Calculated properties

Compound & Case & Theory & Remark & IR intensity per cell summed over both in-plane directions [km/mol] \\
\hline
α-cristobalite SiO$_2$(101) surface with 4.9 single silanol groups per nm² & band of the symmetric C-H stretch of CH3 bonded to N (5 modes per cell) at the reacting site after the step La-O-H* + Hf(NMe2)4 → La-O-Hf(NMe2)3* + HNMe2 (earlier: LaCp3 binds at O-H and loses Cp as CpH, then H2O replaces the grafted group's Cp with OH, releasing CpH (twice)), A$_{cell}$ = 1.6 nm² & DFT (PBEsol) & not checked against measurements; another conformer than in r2SCAN+rVV10; other bonds also changed, which the equation doesn't show; the product may have lower forms; rough, from few k-points & 480 \\